First-principles data

Si diffusion along the coincidence interface of Cu(111) with β-Si₃N₄(0001), 9:1 coincidence cell, rotation angle 0°, Si₃N₄ strained by -0.3% and -0.3% | RPBE (remark: the same calculation in r2SCAN missed its lab check; an idealized interface) | energy barrier for migration along [1̄01] of the pair formed by Si on a Cu site and a Cu vacancy: 1.37 eV | energy barrier for migration along [12̄1] of the pair formed by Si on a Cu site and a Cu vacancy: 1.37 eV